Simulation summary

When gaseous ZrF4(PH3) (name: tetrafluoro(phosphine)zirconium) is calculated with ωB97X-D3(BJ), the Zr-F distance (center to ligand) is 1.918 Å, the Zr-P distance is 2.897 Å, the smallest F-Zr-F angle is 102 degrees, the largest F-Zr-F angle is 116 degrees, the smallest F-Zr-P angle is 78 degrees and the largest F-Zr-P angle is 180 degrees. When the insertion reaction ZrF4 + SiCl2 → Zr(SiCl2F)F3 in the gas phase is calculated with ωB97X-D3(BJ), the Zr-F distance (broken bond, in the product) is 3.85 Å, the Zr-F Mayer bond order (broken bond, in the product) is 0.00, the Zr-Si distance (new bond in the product) is 2.68 Å, the Zr-Si Mayer bond order (new bond in the product) is 0.77, the Si-F distance (new bond in the product) is 1.59 Å and the Si-F Mayer bond order (new bond in the product) is 1.17. We ran PBE0-D3(BJ) on gaseous ZrF4(NMe3) and found that its Zr-F distance (centre to ligand) is 1.916 Å, its Zr-N distance (centre to ligand) is 2.464 Å, its intrinsic atomic orbital charge on the central Zr is 1.92 e and its Bader charge on the central Zr is 2.78 e. We ran ωB97X-D3(BJ) on gaseous ZrF2(NMe2)2 (name: bis(dimethylamido)difluorozirconium) and found that its Zr-F distance (center to ligand) is 1.933 Å, its shortest Zr-N distance (center to ligand) is 2.010 Å, its longest Zr-N distance (center to ligand) is 2.017 Å, its F-Zr-F angle is 112 degrees, its smallest F-Zr-N angle is 107 degrees and its largest F-Zr-N angle is 111 degrees. We ran ωB97X-D3(BJ) on gaseous ZrF(NH2)⁻ (doublet, anion of: amidofluorozirconium) and found that its Zr-F distance is 1.973 Å, its Zr-N distance is 2.069 Å and its F-Zr-N angle is 141 degrees.